Simulation summary

Task: estimate the r2SCAN+D4 result for monoclinic ThTe3 (space group P2_1/m).
Answer: bulk modulus 24 GPa

Q: What does r2SCAN give for MgNiIr5CdB2 (space group P2/m)?
A: The bulk modulus is 245 GPa.

Task: estimate the r2SCAN result for Sc2HfC2 (space group P-3m1).
Answer: bulk modulus 110 GPa

Task: estimate the r2SCAN result for Ni9AlSi2 (space group P-3m1).
Answer: bulk modulus 228 GPa